{"compound": "tetragonal MgInSn6", "space_group": "P4/mmm", "method": "r2SCAN meta-GGA", "magnitude of CQ(In) [MHz]": 121, "highest In NQR frequency [MHz]": 20.2}
{"compound": "orthorhombic Sn4BiSb", "space_group": "Pmmm", "method": "r2SCAN+rVV10", "distance between nearest bismuth atoms [Å]": 3.08, "distance between nearest antimony atoms [Å]": 3.08, "distance between nearest tin atoms [Å]": 3.08}
{"compound": "orthorhombic TiOsSi", "space_group": "Ima2", "method": "r2SCAN meta-GGA", "maximum ρλ over the transport axes [×10⁻¹⁶ Ω m²]": 62.1}
{"compound": "monoclinic La3Cu2Ag2", "space_group": "C2/m", "method": "r2SCAN meta-GGA", "shear modulus [GPa]": 13.2, "Young's modulus (Y) [GPa]": 36.7, "Poisson's ratio ν": 0.39, "mass density [g/cm3]": 7.09, "B [GPa]": 56.3, "universal anisotropy": 0.74}